Computed values

| Crystal | Space group | Case | Method | Remark | Result |
|---|---|---|---|---|---|
| As2SO6 | P21212 | Cr on As's site, in the growth that favours it most | r2SCAN+rVV10 with HSE06 band edges | - | formation energy with Fermi level in mid gap 2.24 eV |
| MgCdSe2 | R3m | interstitial Cd | r2SCAN+rVV10 with HSE06 band edges | further charges may be stable | transition level above valence band (+2/0) 2.11 eV; transition level below conduction band (+2/0) 0.20 eV |